OsUCd₂O₈ [Cmmm] by r2SCAN+SOC → SOC-induced valence-band spin splitting 0.00 meV, valence-band spin-splitting constant 0.00 eV Å, energy separation of the spin-split conduction bands 0.00 meV, coefficient α of the linear-in-k spin splitting in the conduction band 0.00 eV Å
CaRhSn [Pnma] by DFT (r2SCAN) → ΔE_f -0.72 eV per atom
Bi₃AuPd₆ [C2/m] by DFT (r2SCAN) → unscreened Drude ħω_p 4.03 eV, smallest eigenvalue of the unscreened plasma frequency tensor 3.61 eV, plasmonic quality factor −ε_1/ε_2 at 633 nm 0.23, solar-weighted absorptance of an optically thick sample 38 %, VLT (10 nm film) 23 %, spectral extent of optical hyperbolicity 0.00 eV
Sn₂In₃PdBa₃ [P-62m] by DFT (r2SCAN) → ρλ product along the least favorable axis 36.9 ×10⁻¹⁶ Ω m²
Ni₂BiK₃O₆ [C2/m] by r2SCAN+U → energy above the ground-state hull 4 meV atom⁻¹, mass per unit volume 5.60 g cm⁻³, DFT+SOC formation energy -1.375 eV per atom
BiInAg [F-43m] by r2SCAN+rVV10 → DOS-weighted average of E − E_F over occupied Bi 6s states -10.98 eV, 6p orbital population per Bi atom (occupied states) 3.3, DOS-weighted average of E − E_F over occupied Bi 6p states -3.04 eV
C₁₄H₂₆Cu₂N₄O₁₀ [P-1] by r2SCAN+rVV10 → G 10.6 GPa, elastic modulus 27.6 GPa, Poisson ratio (ν) 0.30, mass per unit volume 1.82 g cm⁻³, bulk modulus under hydrostatic loading 17.9 GPa, universal anisotropy factor A_U 4.3
GaIn₅La₆ [Cmmm] by DFT (r2SCAN) → 5d orbital population per La atom (occupied states) 2.2, DOS-weighted average of E − E_F over occupied La 5d states -1.77 eV, 4f orbital population per La atom (occupied states) 0.1, DOS-weighted average of E − E_F over occupied La 4f states -0.99 eV, 5s orbital population per In atom (occupied states) 1.2, DOS-weighted average of E − E_F over occupied In 5s states -5.36 eV